Simulation summary

As2O2S [P1] (gap: own, wavelength: 193, period: 100, width: 30, height: 150) was studied in r2SCAN+rVV10, with independent particles, where its film n at 193 nm equals 2.09 and its film extinction coefficient at 193 nm equals 1.29.
Within PBEsol, with HSE06's band energies, AgZn2GaSe4 [I-42m] (carriers: electrons) is found to have a best-axis electron mobility from a full-matrix-element calculation of 1100 cm2/V·s, a μ_e ⊥ c (tetragonal, trigonal or hexagonal) of 1100 cm2/V·s, a μ_e ∥ c in a uniaxial crystal of 1000 cm2/V·s, a μ(m*_DOS/m_0)^(3/2) for electrons of 47 cm2/V·s, an electron momentum relaxation time of 80 fs and an abs(S) at n_e = 10¹⁸ cm⁻³ (same model) of 210 μV/K.
The (31-1) surface of MnBe2B2 [C2/m] was studied in DFT-r2SCAN, where its E_vac − E_F equals 4.29 eV.
Within Boltzmann equation in r2SCAN+rVV10, Cu1 S3 Tm1 Zn1 [R3m] (temperature: 300) is found to have a r²SCAN+rVV10 κ_l,avg at T = 300 K of 8 W/(m·K), a r2SCAN BTE phonon thermal conductivity κ_ph in the direction of poorest heat conduction at 300 K of 6.26 W/(m·K), a r2SCAN Boltzmann-transport lattice thermal conductivity anisotropy (highest/lowest direction) at 300 K of 1.42, an average relative linewidth ⟨Γ/ω⟩ at 300 K from the r2SCAN phonon Boltzmann equation of 2.18 % and a fractional contribution of intermode tunnelling to κ_ph at T = 300 K from the phonon Boltzmann equation in r2SCAN of 1.94 %.